PBE0-D3(BJ) predicts that gaseous SiCl3(NHtBu) has an electric dipole moment of 2.92 D, a HOMO energy level of -7.56 eV, a calculated HOMO-LUMO separation of 7.13 eV, an E_ZPE of 379.9 kJ mol⁻¹, a standard molar entropy at 298 K of 458 J/(mol K) and a harmonic ν̃ of the most intense IR band of 585 cm-1. ωB97M-V without VV10//ωB97X-D3(BJ) predicts that gaseous IrMe2 (name: dimethyliridium) has a μ of 0.19 D. ωB97X-D3(BJ) predicts that gaseous Ti(SiCl3)F3 has a dipole moment μ of 0.76 D. scalar-relativistic r²SCAN gives an isolated pair of neutral C and Ir atoms (lowest electronic state found, positive if the Ir end is positive) an electric dipole moment at an internuclear distance of 0.2 Å of -1.28 D, an electric dipole moment at an internuclear distance of 0.25 Å of -1.76 D, an electric dipole moment at an internuclear distance of 0.3 Å of -2.30 D, an electric dipole moment at an internuclear distance of 0.35 Å of -2.17 D, an electric dipole moment at an internuclear distance of 0.4 Å of -1.74 D and an electric dipole moment at an internuclear distance of 0.45 Å of -1.51 D. scalar-relativistic r²SCAN predicts that a free pair of neutral titanium and tellurium atoms (lowest electronic state found, positive if the Te end is positive) has an electric dipole moment at an internuclear distance of 2 Å of -4.45 D and an electric dipole moment at an internuclear distance of 2.2 Å of -5.12 D. ωB97M-V without VV10//ωB97X-D3(BJ) gives gaseous RhH (name: rhodium monohydride) a μ of 2.57 D. ωB97M-V without VV10//ωB97X-D3(BJ) predicts that gaseous SbH2Ph (name: dihydrido(phenyl)antimony) has a μ of 0.77 D. ωB97X-D3(BJ) gives gaseous Rh(EtCp)(CO)2 a dipole moment μ of 2.66 D.